Computed values

GLLB-SC predicts that HfGe4SiN8 [#12] ([001] axis strained uniaxially by -2.25%) has a CBM effective mass of 0.23 m_0.
DFT-r2SCAN predicts that KCaCO3F [#187] (biaxially strained by +2% in the (0001) plane) has a CBM effective mass of 0.61 m_0.
DFT-PBEsol predicts that ordered Ge0.5Si0.5O2 [#187] (fixed HfSiO4 cell) has a CBM effective mass of 0.35 m_0.
LDA+U gives ordered SnZr0.5Ti0.5O3 [#123] a CBM effective mass of 0.25 m_0.
DFT-PBEsol predicts that MgCd2ZnS4 [Cm] has a CBM effective mass of 0.17 m_0.
DFT-PBE gives Ge3Si3N8 [Cc] (+1.2% biaxial strain in the (001) plane) a CBM effective mass of 0.36 m_0.
vdW-DF-C09 predicts that Y2ScInN4 [R3m] (-4.5% biaxial strain in the (0001) plane) has a CBM effective mass of 0.31 m_0.
PBEsol+D3 gives SnGeSi2O8 [Immm] a CBM effective mass of 0.30 m_0.